{"formula": "Sr₃Au₄Al₂", "sg": "#12", "case": "neutral interstitial strontium, 27-atom simulation cell, with respect to the elemental phases", "xc": "PET-OMat-S (machine-learned potential)", "formation energy E_f [eV]": 1.67}
{"formula": "Ti₇Nb₃", "case": "thin (100)-oriented layer, ≈13-Å-thick layer, indices in the ordered crystal's lattice basis", "xc": "DFT-HSE06", "computed electronic band gap [eV]": 0.00}
{"formula": "ZrTi3Au4In8", "sg": "I4/mmm", "xc": "vdW-DF2", "electronic DOS in a window of about ±0.4 eV centered on the Fermi energy [states/eV per atom]": 0.546}
{"formula": "Cr3Si-type Mo₃Pt", "case": "manganese-for-molybdenum substitution, 1/24 substitution", "xc": "DFT-PBEsol", "substitution energy [eV]": 0.23}
{"formula": "MgY₃Rh₈", "sg": "#8", "case": "neutral yttrium vacancy (next to 3 Mg, 12 Rh and 1 Y), 36-atom simulation cell", "xc": "DFT-r2SCAN", "electronic DOS in a window of about ±0.4 eV centered on the Fermi energy [states/eV per atom]": 0.774}
{"formula": "ZrPdIn₂", "sg": "#63", "case": "(001) surface, 6.9 Å thick film", "xc": "optB88-vdW", "electronic DOS in a window of about ±0.2 eV centered on the Fermi energy [states/eV per atom]": 0.882}
{"formula": "Cs2BaThS4", "sg": "P2/m", "xc": "OFR2", "remark": "doubtful: it includes the strain energy of another functional's geometry", "formation enthalpy [eV per atom]": -1.93}
{"formula": "Cu₂ZnI₄", "sg": "#121", "case": "(101) surface, 15.9 Å thick film", "xc": "PET-MAD-S 1.6 (machine-learned potential)", "surface energy σ [J m-2]": 0.13}
{"formula": "Y₂Sc₂AlN₅", "sg": "#12", "case": "(110) surface, 12.1 Å thick film", "xc": "r²SCAN+rVV10", "surface energy σ [J m-2]": 2.45}
{"formula": "PuZn2", "sg": "Fd-3m", "xc": "DFT-HSE06", "net magnetization [Bohr magnetons per atom]": 1.86}
{"formula": "Y₄As₃Te", "sg": "#194", "xc": "r²SCAN-L", "electronic DOS in a window of about ±0.4 eV centered on the Fermi energy [states/eV per atom]": 0.267}
{"formula": "Mn₂ZnGa", "sg": "#225", "xc": "r²SCAN+rVV10", "electronic DOS in a window of about ±0.2 eV centered on the Fermi energy [states/eV per atom]": 0.445, "mean Fermi velocity ⟨vF⟩ [10⁵ m/s]": 5.243, "electron spin polarization in an energy window around EF [%]": -34.64, "largest local magnetic moment (spin contribution) [μ_B]": 3.686}
{"formula": "Cu7GaSi2", "sg": "I4/mmm", "case": "(100) surface, 4.0 Å film", "xc": "MACE-MPA-0 (machine-learned potential)", "remark": "doubtful: the cells may differ in a second way, such as a distortion that only some of them made, so their differences needn't come from the stated change", "surface energy σ [J m-2]": 0.92}
{"formula": "zinc-blende aluminum arsenide", "case": "(110) surface, 16.1 Å thick film", "expt.": "AlAs (zincblende, F-43m): electron affinity 3.5 eV (298 K)", "xc": "DFT-PBEsol", "EA [eV]": 4.46}
{"formula": "Fr2WOCl5", "sg": "I4mm", "case": "F substituting for O, 1 in 4", "xc": "r²SCAN+rVV10", "electronic DOS in a window of about ±0.4 eV centered on the Fermi energy [states/eV per atom]": 0.436}
{"formula": "stannite-type Cu₂HgGeTe₄", "case": "(100) surface, 6.1 Å thick film", "xc": "DFT-HSE06", "E_vac − E_VBM [eV]": 5.36}